Within rev-vdW-DF2 with HSE06 band edges, Cu on Zr's site in ZrSiO4 [I41/amd] (with the pure elements as reservoirs) (remark: not checked against measurements) is found to have a formation energy with Fermi level in mid gap of 10.34 eV and a most stable charge with Fermi level in mid gap of -2 e.

Pb on Al's site in luzonite Ga3AlAs4 [P-43m] (an ordered alloy, with the pure elements as reservoirs) was studied in rev-vdW-DF2 with HSE06 band edges (remark: not checked against measurements), where its formation energy with Fermi level in mid gap equals 2.14 eV and its most stable charge with Fermi level in mid gap equals 1 e.

Vanadium (V, which isn't a vacancy) on Sr's site in cubic SrTiO3 [Pm-3m] (with the pure elements as reservoirs) was studied in HSE (remark: a hybrid suits this metal reservoir poorly; not checked against measurements), where its formation energy with Fermi level in mid gap equals 1.37 eV, its most stable charge with Fermi level in mid gap equals 2 e, its formation energy with Fermi level at valence band top (charge +3) equals -3.43 eV, its formation energy with Fermi level at valence band top (charge +2) equals -1.96 eV, its formation energy with Fermi level at valence band top (charge +1) equals -0.15 eV and its formation energy with Fermi level at valence band top (charge 0) equals 2.69 eV.

Within HSE, substitutional iron on the zinc site in cubic Zn4SeS3 [P-43m] (chemically ordered alloy, elemental reservoirs (Δμ_i = 0 for all species)) (remark: a hybrid suits this metal reservoir poorly; not checked against measurements) is found to have a formation energy with Fermi level in mid gap of 0.33 eV, a most stable charge with Fermi level in mid gap of 0.00 e, a formation energy with Fermi level at valence band top (charge +1) of -0.23 eV and a formation energy with Fermi level at valence band top (charge 0) of 0.33 eV.

An interstitial argon atom in cubic lanthanum oxide (chemical potentials referenced to the elemental phases) was studied in HSE (remark: a lower state may be missing; not checked against measurements), where its formation energy with Fermi level in mid gap equals 3.02 eV, its most stable charge with Fermi level in mid gap equals 0.00 e, its formation energy with Fermi level at valence band top (charge 0) equals 3.02 eV and its formation energy with Fermi level at valence band top (charge -1) equals 7.57 eV.

Within HSE, an interstitial tungsten atom in rhombohedral Bi3SbTe6 [R-3m] (chemically ordered alloy, elemental reservoirs (Δμ_i = 0 for all species)) (remark: a lower state may be missing; a hybrid suits this metal reservoir poorly; not checked against measurements) is found to have a formation energy with Fermi level in mid gap of 2.65 eV, a most stable charge with Fermi level in mid gap of 3 e, a formation energy with Fermi level at valence band top (charge +3) of 1.57 eV, a formation energy with Fermi level at valence band top (charge +2) of 2.02 eV, a formation energy with Fermi level at valence band top (charge +1) of 2.66 eV and a formation energy with Fermi level at valence band top (charge 0) of 3.37 eV.

Within HSE, F on As's site in Al8SbAs7 [F-43m] (an ordered alloy, on the 24g site with 4 Al neighbours at a mean 2.47 Å, with the pure elements as reservoirs) (remark: not checked against measurements) is found to have a formation energy with Fermi level in mid gap of -1.44 eV, a most stable charge with Fermi level in mid gap of 0.00 e, a formation energy with Fermi level at valence band top (charge +2) of -2.66 eV and a formation energy with Fermi level at valence band top (charge 0) of -1.44 eV.

An interstitial manganese atom in tetragonal barium titanate (chemical potentials referenced to the elemental phases) was studied in rev-vdW-DF2 with HSE06 band edges (remark: the perfect host is probably unstable at 0 K; a lower state may be missing; not checked against measurements), where its formation energy with Fermi level in mid gap equals 0.18 eV and its most stable charge with Fermi level in mid gap equals 3 e.

Cu on Bi's site in BiSbTe3 [P2/m] (an ordered alloy, with the pure elements as reservoirs) was studied in r2SCAN+rVV10 with HSE06 band edges (remark: an unsure finite-size correction; not checked against measurements), where its formation energy with Fermi level in mid gap equals 0.72 eV and its most stable charge with Fermi level in mid gap equals -2 e.

Within HSE, substitutional iridium on the zinc site in zinc telluride (ZnTe) (chemical potentials referenced to the elemental phases) (remark: a hybrid suits this metal reservoir poorly; not checked against measurements) is found to have a formation energy with Fermi level in mid gap of 2.72 eV, a most stable charge with Fermi level in mid gap of 0.00 e, a formation energy with Fermi level at valence band top (charge +1) of 2.41 eV, a formation energy with Fermi level at valence band top (charge 0) of 2.72 eV and a formation energy with Fermi level at valence band top (charge -1) of 4.05 eV.

Within r2SCAN with HSE06 band edges, substitutional aluminum on the zinc site in cubic MgZn7Se8 [F-43m] (ordered alloy, site 24g, 4 × Se at ⟨d⟩ = 2.46 Å, μ_i = μ_i(elemental) for every species) (remark: not checked against measurements) is found to have a formation energy with Fermi level in mid gap of -0.42 eV and a most stable charge with Fermi level in mid gap of 1 e.

Interstitial Zn in zinc-blende CdTe [F-43m] (with the pure elements as reservoirs) was studied in HSE (remark: a lower state may be missing; not checked against measurements), where its formation energy with Fermi level in mid gap equals 0.94 eV, its most stable charge with Fermi level in mid gap equals 2 e, its formation energy with Fermi level at valence band top (charge +2) equals -0.64 eV and its formation energy with Fermi level at valence band top (charge 0) equals 1.90 eV.

Within r2SCAN+rVV10 with HSE06 band edges, interstitial Pd in rhombohedral Bi2Te3 [R-3m] (with the pure elements as reservoirs) (remark: a lower state may be missing; not checked against measurements) is found to have a formation energy with Fermi level in mid gap of 0.27 eV and a most stable charge with Fermi level in mid gap of 0.00 e.

Within HSE, substitutional boron on the tellurium site in cubic Mg3CdTe4 [P-43m] (chemically ordered alloy, elemental reservoirs (Δμ_i = 0 for all species)) (remark: not checked against measurements) is found to have a formation energy with Fermi level in mid gap of 6.12 eV, a most stable charge with Fermi level in mid gap of -1 e, a formation energy with Fermi level at valence band top (charge +4) of 3.85 eV, a formation energy with Fermi level at valence band top (charge +3) of 3.92 eV, a formation energy with Fermi level at valence band top (charge +2) of 4.51 eV and a formation energy with Fermi level at valence band top (charge 0) of 6.16 eV.

Substitutional calcium on the antimony site in rhombohedral antimony telluride (chemical potentials referenced to the elemental phases) was studied in HSE (remark: an unsure finite-size correction; not checked against measurements), where its formation energy with Fermi level in mid gap equals -3.29 eV, its most stable charge with Fermi level in mid gap equals -1 e and its formation energy with Fermi level at valence band top (charge -1) equals -3.06 eV.

Substitutional tantalum on the aluminum site in tetragonal Al2SbAs [P-4m2] (chemically ordered alloy, elemental reservoirs (Δμ_i = 0 for all species)) was studied in HSE (remark: a hybrid suits this metal reservoir poorly; not checked against measurements), where its formation energy with Fermi level in mid gap equals 2.77 eV, its most stable charge with Fermi level in mid gap equals 0.00 e, its formation energy with Fermi level at valence band top (charge +2) equals 2.12 eV, its formation energy with Fermi level at valence band top (charge +1) equals 2.18 eV and its formation energy with Fermi level at valence band top (charge 0) equals 2.77 eV.

Within r2SCAN with HSE06 band edges, substitutional tin on the indium site in cubic InAl3P4 [P-43m] (chemically ordered alloy, elemental reservoirs (Δμ_i = 0 for all species)) (remark: not checked against measurements) is found to have a formation energy with Fermi level in mid gap of 0.61 eV and a most stable charge with Fermi level in mid gap of 1 e.

Interstitial Pt in 3R-MoS2 [R3m] (with the pure elements as reservoirs) was studied in r2SCAN+rVV10 with HSE06 band edges (remark: a lower state may be missing; not checked against measurements), where its formation energy with Fermi level in mid gap equals 1.89 eV and its most stable charge with Fermi level in mid gap equals 0.00 e.

Substitutional gallium on the zirconium site in antiferroelectric lead zirconate (chemical potentials referenced to the elemental phases) was studied in rev-vdW-DF2 with HSE06 band edges (remark: not checked against measurements), where its formation energy with Fermi level in mid gap equals 5.26 eV and its most stable charge with Fermi level in mid gap equals -1 e.

Interstitial Ag in rock-salt PbSe [Fm-3m] (with the pure elements as reservoirs) was studied in r2SCAN+rVV10 with HSE06 band edges (remark: a lower state may be missing; not checked against measurements), where its formation energy with Fermi level in mid gap equals 1.08 eV and its most stable charge with Fermi level in mid gap equals 1 e.

An interstitial gold atom in rhombohedral bismuth selenide (chemical potentials referenced to the elemental phases) was studied in rev-vdW-DF2 with HSE06 band edges (remark: a lower state may be missing; not checked against measurements), where its formation energy with Fermi level in mid gap equals 0.82 eV and its most stable charge with Fermi level in mid gap equals 1 e.

Within r2SCAN with HSE06 band edges, substitutional iron on the germanium site in tetragonal germanium dioxide (chemical potentials referenced to the elemental phases) (remark: not checked against measurements) is found to have a formation energy with Fermi level in mid gap of 1.39 eV and a most stable charge with Fermi level in mid gap of 0.00 e.

An interstitial ruthenium atom in cubic scandium oxide (chemical potentials referenced to the elemental phases) was studied in rev-vdW-DF2 with HSE06 band edges (remark: a lower state may be missing; not checked against measurements), where its formation energy with Fermi level in mid gap equals 3.70 eV and its most stable charge with Fermi level in mid gap equals 2 e.

Within rev-vdW-DF2 with HSE06 band edges, Ta on Al's site in Ga7AlAs8 [F-43m] (an ordered alloy, with the pure elements as reservoirs) (remark: not checked against measurements) is found to have a formation energy with Fermi level in mid gap of 2.96 eV and a most stable charge with Fermi level in mid gap of 1 e.

Within rev-vdW-DF2 with HSE06 band edges, substitutional iridium on the zinc site in inverse spinel zinc orthostannate [P4122] (substitutional 4a site bonded to 6 O, mean bond length at the site 2.13 Å, atoms exchanged with the pure elemental phases) (remark: not checked against measurements) is found to have a formation energy with Fermi level in mid gap of 1.80 eV and a most stable charge with Fermi level in mid gap of 1 e.

Substitutional potassium on the boron site in cubic boron arsenide (chemical potentials referenced to the elemental phases) was studied in HSE (remark: not converged with the cell's size; not checked against measurements), where its formation energy with Fermi level in mid gap equals 7.59 eV, its most stable charge with Fermi level in mid gap equals 0.00 e, its formation energy with Fermi level at valence band top (charge +1) equals 7.23 eV, its formation energy with Fermi level at valence band top (charge 0) equals 7.59 eV, its formation energy with Fermi level at valence band top (charge -1) equals 8.54 eV and its formation energy with Fermi level at valence band top (charge -2) equals 9.98 eV.

Within HSE, Ba on Ga's site in GaAl3P4 [P-43m] (an ordered alloy, with the pure elements as reservoirs) (remark: not checked against measurements) is found to have a formation energy with Fermi level in mid gap of 2.19 eV, a most stable charge with Fermi level in mid gap of -1 e, a formation energy with Fermi level at valence band top (charge +1) of 1.97 eV, a formation energy with Fermi level at valence band top (charge 0) of 2.40 eV and a formation energy with Fermi level at valence band top (charge -1) of 3.35 eV.

Within HSE, substitutional manganese on the aluminum site in CuAu-ordered GaAlAs2 [P-4m2] (chemically ordered alloy, elemental reservoirs (Δμ_i = 0 for all species)) (remark: a hybrid suits this metal reservoir poorly; not checked against measurements) is found to have a formation energy with Fermi level in mid gap of 0.33 eV, a most stable charge with Fermi level in mid gap of -1 e, a formation energy with Fermi level at valence band top (charge 0) of 0.92 eV and a formation energy with Fermi level at valence band top (charge -1) of 1.25 eV.

Within rev-vdW-DF2 with HSE06 band edges, substitutional tungsten on the zinc site in zincblende zinc sulfide [F-43m] (chemical potentials referenced to the elemental phases) (remark: not checked against measurements) is found to have a formation energy with Fermi level in mid gap of 4.09 eV and a most stable charge with Fermi level in mid gap of 1 e.

Within HSE, substitutional iron on the yttrium site in YAG (YAG) [Ia-3d] (chemical potentials referenced to the elemental phases) (remark: a hybrid suits this metal reservoir poorly; not checked against measurements) is found to have a formation energy with Fermi level in mid gap of 6.52 eV, a most stable charge with Fermi level in mid gap of -1 e, a formation energy with Fermi level at valence band top (charge +2) of 5.61 eV, a formation energy with Fermi level at valence band top (charge +1) of 5.96 eV, a formation energy with Fermi level at valence band top (charge 0) of 6.57 eV and a formation energy with Fermi level at valence band top (charge -1) of 9.66 eV.

Interstitial Ni in B-Nb2O5 [C2/c] (with the pure elements as reservoirs) was studied in rev-vdW-DF2 with HSE06 band edges (remark: a lower state may be missing; not checked against measurements), where its formation energy with Fermi level in mid gap equals -0.78 eV and its most stable charge with Fermi level in mid gap equals 2 e.

Substitutional bromine on the arsenic site in cubic InAl3As4 [P-43m] (chemically ordered alloy, elemental reservoirs (Δμ_i = 0 for all species)) was studied in rev-vdW-DF2 with HSE06 band edges (remark: not checked against measurements), where its formation energy with Fermi level in mid gap equals 1.29 eV and its most stable charge with Fermi level in mid gap equals 2 e.